We ran optB86b-vdW on TiNb2Si3Ge3 [C2] (remark: doubtful: it includes the strain energy of another functional's geometry) and found that its energy of mixing from TiNb2Ge6 and TiNb2Si6 in the C222 structure is 25.95 meV/atom.